crystal  symmetry  functional  result
NbVMo2B4  Amm2  r²SCAN  theoretical density 7.67 g/cm³; ΔE vs. competing phases 17 meV per atom; atomisation energy per atom 6.59 eV atom⁻¹; DOS at the Fermi level 0.44 per eV per atom
Na4CuTeO6  C2/m  r²SCAN  calculated smallest direct band-gap energy Eg,dir 1.78 eV
Ba2ScUO6  Fm-3m  r²SCAN  theoretical density 7.05 g/cm³; ΔE vs. competing phases -85 meV per atom; atomisation energy per atom 6.64 eV atom⁻¹
NaTlIn2Se4  No. 187  r2SCAN+rVV10  theoretical density 6.33 g/cm³; ΔE vs. competing phases 20 meV per atom; atomisation energy per atom 3.27 eV atom⁻¹
CaMn2Al2  No. 139  r²SCAN  theoretical density 3.38 g/cm³; atomisation energy per atom 3.20 eV atom⁻¹; DOS at the Fermi level 0.444 per eV per atom
CaGa2Se4  No. 97  r2SCAN+rVV10  total magnetic moment per atom 0.00 μB/atom
NaMnFeF6  No. 102  r2SCAN+U  total magnetic moment per atom 0.00 μB/atom
RbAuTe  No. 51  r²SCAN  ΔHf -0.78 eV atom⁻¹